{"formula": "LaNi2Ga(11-20)", "sg": "R-3m, #166", "case": "12.4 Å thin film", "xc": "PBEsol", "computed band gap [eV]": 0.00}
{"formula": "In6GaSn2", "sg": "C2/m", "case": "neutral Ga-on-In antisite (next to 9 In and 2 Sn), 27-atom cell, from the pure elements", "xc": "r²SCAN", "formation energy [eV]": 0.29}
{"formula": "In6Ga2PtO8", "sg": "Fm-3m, #225", "xc": "HISS+SOC", "longitudinal speed of sound in a polycrystal [km/s]": 5.655, "transverse speed of sound in a polycrystal [km/s]": 2.941, "elastic Debye temperature [K]": 401.9}
{"formula": "CaP4", "sg": "P21/c, #14", "xc": "r²SCAN+D3(BJ)-ATM", "formation energy [eV/atom]": -0.60}
{"formula": "WCrB", "sg": "Immm, #71", "xc": "PBEsol", "formation energy [eV/atom]": -0.35}
{"formula": "MgHg4Zn3S8", "sg": "P3m1, #156", "case": "neutral v_{Hg} (site 4 of 4), 48-site supercell, all Δμ = 0 relative to the elemental phases", "xc": "r²SCAN", "formation energy [eV]": 2.65}
{"formula": "strontium zirconium selenide (SrZrSe3)", "sg": "Pnma, #62", "xc": "HSE06", "lattice constant a [Å]": 9.014, "lattice constant b [Å]": 3.977, "lattice constant c [Å]": 14.55, "density [g/cm³]": 5.295, "mean distance to the nearest neighbour [Å]": 2.751, "shortest distance between two atoms [Å]": 2.578}
{"formula": "YPd4Sb2", "sg": "P42/mnm", "case": "(001) surface, 4.3 Å film", "xc": "r²SCAN", "density of states within about 0.2 eV of the Fermi level [states/eV per atom]": 0.689}
{"formula": "Ti2AlN", "sg": "P63/mmc, #194", "case": "Na_{Al}, 1 of 8 replaced", "xc": "HISS+SOC", "density of states within about 0.4 eV of the Fermi level [states/eV per atom]": 0.339}
{"formula": "BiGaO3", "sg": "P21/c, #14", "xc": "r²SCAN", "lattice constant a [Å]": 7.290, "lattice constant b [Å]": 5.193, "lattice constant c [Å]": 8.442}
{"formula": "LiBa4Ru3O12", "sg": "Im-3m, #229", "xc": "v2-sregTM", "remark": "not the ground state", "density of states within about 0.4 eV of the Fermi level [states/eV per atom]": 0.496, "spin polarisation near the Fermi level [%]": 51.33, "largest spin moment on one atom [μB]": 0.618}
{"formula": "BaIn2Te4", "sg": "I422, #97", "xc": "r²SCAN", "volume [Å³/atom]": 38.6}
{"formula": "ZrCoSi", "sg": "P4/nmm, #129", "xc": "MACE-MPA-0 (machine-learned potential)", "lowest optical phonon at the zone centre (negative if imaginary) [cm⁻¹]": 146.5}
{"formula": "CsFeF4", "sg": "P4/nmm", "xc": "HSEsol", "remark": "not the ground state", "computed widest gap near the Fermi level [eV]": 3.571, "computed gap between filled and empty levels [eV]": 3.571, "largest spin moment on one atom [μB]": 4.369}
{"formula": "Ti5Mo", "sg": "P-1, #2", "case": "neutral v_{Ti} (13-fold site), in the molybdenum-rich limit, using a cell of 36 atoms", "xc": "rev-vdW-DF2", "remark": "doubtful: it includes the strain energy of another functional's geometry", "formation energy [eV]": 2.49}
{"formula": "Hf2RuRh", "sg": "P4/mmm, #123", "xc": "BLYP", "elastic Debye temperature [K]": 247.5}